Computed values

Compound; System; Functional; Remark; Result
nitrogen substituting for oxygen near the interface of amorphous SiO₂ on amorphous InGaZnO₄, model 2; 1.8 Å into the amorphous SiO2 from interface 1; DFT (r2SCAN); "one site in one model; one charge is only metastable; the same calculation in HSE06 missed its lab check"; defect level (0/-1) above EV of a-InGaZnO₄ 1.65 eV
interstitial O near the a-Al₂O₃/a-InGaZnO₄ interface; 1.5 Å into the amorphous InGaZnO4 from interface 1, bonded to 1 O at charge +2, bonded to 1 Al + 1 Ga at charge -2; TASK; "one site in one model; the glass itself may hold the carrier; includes a wider rearrangement of the stack; the defect moves or rebonds away from this site; not converged with the cell's size; its depth differs with its charge; the same calculation in HSE06 missed its lab check"; defect level (+1/-2) above EV of a-InGaZnO₄ 0.27 eV